First-principles data

BaMg3La2 in P4/mmm (-3% uniaxial strain along [110]) was studied in HSE06, where its N(E) within ~0.2 eV of EF equals 0.815 states/eV per atom, its elastic strain energy equals 4.731 meV per atom and its applied uniaxial stress (σ > 0 for tension) equals -1.297 GPa. RbHS in Cmcm (+1% biaxial strain in the (001) plane) was studied in r²SCAN (remark: without LO-TO splitting), where its highest Γ-point phonon frequency equals 2639 cm-1. BaCu2Al3 in P6/mmm was studied in SCAN, where its N(E) within ~0.2 eV of EF equals 0.360 states/eV per atom. Within LDA, Na2MgBrClI2 in Immm is found to have an E_f of -1.6 eV per atom. Sc3AlSi2 in Immm was studied in vdW-DF3-opt2, where its mean atomic volume equals 19 Å^3/atom. HfVW2 in Cmmm was studied in BEEF-vdW, where its mean atomic volume equals 17 Å^3/atom. VCu in P4/mmm (on the lattice of VPt) was studied in PBEsol, where its softest optical mode frequency at q = 0 (negative if unstable) equals 175.5 cm-1. W4STe7 in P3m1 was studied in HSE06 (remark: doubtful), where its calculated min. direct gap equals 0.404 eV. Within r²SCAN, Mg4ZnS5 in I4/m is found to have a crystal density of 3.091 g/cm3, a mean distance to the closest neighbouring atom of 2.566 angstrom, a unit-cell edge length a of 8.184 angstrom, a unit-cell parameter c of 5.181 angstrom and a mean distance d_avg of the 6 nearest atoms from the S site of 2.589 angstrom. Within PBEsol, BeCd3STe3 in P3m1 is found to have a mean atomic volume of 29 Å^3/atom. Rb2Au2SeS in Amm2 was studied in PBEsol, where its maximum zone-centre vibrational frequency of the computational cell equals 328.8 cm-1 and its mixing enthalpy with respect to Cmcm RbAuS and Cmcm RbAuSe equals 1.895 meV per atom. Within HSE06, AlGa3GeSb2Te in Cm is found to have a mean atomic volume of 28 Å^3/atom. Within PBEsol, K2YSbTe4 in P2/m is found to have a softest optical mode frequency at q = 0 (negative if unstable) of 40.37 cm-1, an average high-frequency dielectric constant of 9.405 and a direction-averaged n(0) of 3.067. Within PBEsol, KYTe2 in P-3m1 is found to have a Debye temperature from elastic constants of 197.1 K. RbIrS2 in R-3m was studied in PBEsol, where its softest optical mode frequency at q = 0 (negative if unstable) equals 79.47 cm-1. CsScTe2 in Ama2 was studied in r²SCAN, where its mean atomic volume equals 50 Å^3/atom. Within SevenNet-l3i5 (machine-learned potential), NbPtAl2 in P4/mmm (-1.5% uniaxial strain along [001]) is found to have a softest optical mode frequency at q = 0 (negative if unstable) of 98.45 cm-1. Within PBEsol, AlGaN2 in P3m1 (4 + 4 superlattice) is found to have an orientation-averaged phonon thermal conductivity at 300 K of 124.0 W/m-K, a κph(300 K) perpendicular to the c axis of 158.4 W/m-K, a lattice contribution to the c-axis thermal conductivity at 300 K of 55.02 W/m-K and an orientation-averaged phonon thermal conductivity at 300 K for isotopically pure material of 134.7 W/m-K. Hf3VCN3 in I4mm was studied in r²SCAN (remark: not the ground state), where its mean atomic volume equals 11 Å^3/atom. YMnRuP2 in I-4m2 was studied in PBEsol, where its mean atomic volume equals 15 Å^3/atom. Within HSE06, CaLi2Zn2 in I4/mmm is found to have a calculated energy band gap of 0.0 eV. Within LDA, Rb2PbSe2O8 in R-3m (remark: without LO-TO splitting) is found to have a highest Γ-point phonon frequency of 876 cm-1. Within SOGGA11, W2RuNi in Pmm2 is found to have a N(E) within ~0.2 eV of EF of 0.952 states/eV per atom and a mean Fermi speed of 3.416 10⁵ m/s. LiFeSeS in I212121 was studied in SevenNet-l3i5 (machine-learned potential) (remark: not the ground state), where its mean atomic volume equals 21 Å^3/atom.